First-principles data

Compound, Space group, System, Method, Mean outward shift of the defect site's first shell of neighbours [Å], Largest shift of a host atom [Å]
ordered Sn0.25Ge0.75, P-4m2, "neutral Ge on the Sn site (GeSn), 32-atom supercell", PBE, -0.128, 0.128
TiNbAlC, P-3m1, "neutral Nb on the Ti site (NbTi), 32-atom supercell", LDA, 0.015, 0.027
Cs2PtCl3F3, Fmm2, "neutral missing Cl atom (VCl) (site 2 of 2), 36-atom supercell", r2SCAN, -0.077, 0.188
ordered Mg0.25Zn0.75O, Amm2, "neutral missing Zn atom (VZn) (site 1 of 2), 32-atom supercell", PBEsol, 0.204, 0.231